Computed values

With rev-vdW-DF2, we obtain for CH2CHCH2 adsorbed on Ni-terminated δ-Ni2Si(100) (axes b < a < c) precovered with 13.4 Si per nm² (1.05 nm² cell) a closest C(ads)–Si(surf) contact of 1.92 Å, a maximum C-H bond length within the adsorbate of 1.11 Å and an internal C-C bond length of the adsorbate of 1.54 Å.

Calculations on Cp adsorbed on Si-terminated Mo5Si3(110) with rev-vdW-DF2 yield a closest C(ads)–Si(surf) contact of 1.91 Å, a closest C(ads)–Mo(surf) contact of 2.39 Å and a d_max(C-C) within the adsorbate of 1.54 Å.